First-principles data

PBEsol predicts that F6 Ga1 Y1 (Fm$\bar{3}$m, cubic) has a static permittivity of 6.0.